Simulation summary

formula	space group	system	functional	average distance from each atom to its closest neighbor [angstrom]	height difference between the highest and lowest nuclei in the film [angstrom]	closest atom–atom distance [angstrom]
iridium monoboride(11-20) slab	P-6m2	13.6 Å film	DFT-r2SCAN	2.158	12.04	2.049